According to rSCAN, a (11$\bar{2}$0)-oriented rhombohedral CdZnSe$_{2}$ surface (R3m) (4.2 Å film) has an electron affinity χ of 3.7 eV.
At the DFT (PBEsol) level, a (11$\bar{2}$0)-oriented trigonal In$_{2}$GaP$_{2}$As surface (P3m1) (6.2 Å film) shows an electron affinity χ of 4.7 eV.
According to DFT (PBE), a (10$\bar{1}$0)-oriented hexagonal SnSiC$_{2}$ surface (P6$_{3}$mc) (11.6 Å film) has an electron affinity χ of 4.9 eV.
At the DFT (r2SCAN) level, a sheet of SbAsO4 shows an electron affinity χ of 2.7 eV.
According to DFT (PBEsol), the (010) surface of CoAs2 (P21/c) (5.8 Å film) has an electron affinity χ of 4.7 eV.
According to rev-vdW-DF2, an isolated sheet of orthorhombic SnO (Pmn2$_{1}$) (1 layer) has an electron affinity χ of 3.0 eV. In experiments on SnO (P4/nmm), the electron affinity is 3.8 eV (printed film about 4 nm thick, UPS).
At the optB88-vdW level, an isolated sheet of hexagonal BAs (P6$_{3}$/mmc) (4 layers) shows an electron affinity χ of 5.0 eV.
According to HSE06@PBE, the (100) surface of CdSnO3 (C2/m) (17.4 Å film) has an electron affinity χ of 6.1 eV.
According to DFT (r2SCAN), a sheet of ScSb3STe5 (remark: doubtful) has an electron affinity χ of 4.0 eV.
According to rSCAN, an isolated sheet of orthorhombic SnGeSe$_{2}$ (Pmc2$_{1}$) (5 layers) (remark: doubtful: the smearing may have much effect on the result) has an electron affinity χ of 5.1 eV.
According to DFT-LDA, an isolated sheet of hexagonal BN (P$\bar{6}$m2) (1 layer) has an electron affinity χ of 1.6 eV. When BN (cubic, F-43m) is measured, the electron affinity is -0.3 eV.
At the DFT (PBEsol) level, a (11$\bar{2}$0)-oriented rhombohedral Li$_{2}$TaNbO$_{6}$ surface (R$\bar{3}$) (10.4 Å film) (remark: doubtful: the cells may differ in a second way, such as a distortion that only some of them made, so their differences needn't come from the stated change) shows an electron affinity χ of 3.6 eV.
According to optB88-vdW, an isolated sheet of orthorhombic Bi$_{2}$Se$_{3}$ (2 layers) has an electron affinity χ of 4.4 eV.
According to DFT-LDA, a (0 1 0)-oriented monoclinic ZrO$_{2}$ surface (5.2 Å film) has an electron affinity χ of 1.9 eV. Experiment gives ZrO2 (phase not stated) an electron affinity of 2.5 eV.
At the PW91 level, a (1 0 0)-oriented orthorhombic HfO$_{2}$ surface (Pca2$_{1}$) (10.4 Å film) (remark: doubtful: the cells may differ in a second way, such as a distortion that only some of them made, so their differences needn't come from the stated change) shows an electron affinity χ of 3.1 eV. When HfO2 (phase not stated) is measured, the electron affinity is 2.5 eV.
At the TPSS level, a (1 0 0)-oriented tetragonal Al$_{2}$GaAs$_{3}$ surface (I$\bar{4}$m2) (4.0 Å film) shows an electron affinity χ of 3.7 eV.
According to DFT-LDA, an isolated sheet of Hf$_{6}$S$_{10}$TeSe has an electron affinity χ of 5.3 eV.
According to DFT-LDA, an isolated sheet of rhombohedral SnSb$_{2}$Se$_{2}$Te$_{2}$ (R3m) (1 layer) (remark: doubtful) has an electron affinity χ of 5.0 eV.
At the HSE06@PBE level, a (1 0 1)-oriented tetragonal Bi$_{2}$O$_{2}$Se surface (I4/mmm) (3.7 Å film) shows an electron affinity χ of 3.3 eV.
According to DFT (r2SCAN), a (1 1 0)-oriented cubic TiRuTe surface (F$\bar{4}$3m) (4.3 Å film) has an electron affinity χ of 3.8 eV.
At the PBE0@PBE level, a (0 0 1)-oriented orthorhombic MgHf$_{2}$O$_{5}$ surface (Cmcm) (15.7 Å film) shows an electron affinity χ of 1.2 eV.
At the vdW-DF level, a (0 1 0)-oriented trigonal SnGe$_{2}$SeTe$_{2}$ surface (P3m1) (8.5 Å film) shows an electron affinity χ of 4.0 eV.
According to PW91, a (1 1 0)-oriented tetragonal HfTiO$_{4}$ surface (I4$_{1}$md) (9.4 Å film) has an electron affinity χ of 4.8 eV.
At the PBE+D3 level, a (10$\bar{1}$0)-oriented wurtzite ZnS surface (P6$_{3}$mc) (13.1 Å film) shows an electron affinity χ of 3.6 eV. When ZnS (cubic, F-43m) is measured, the electron affinity is 3.9 eV (298 K).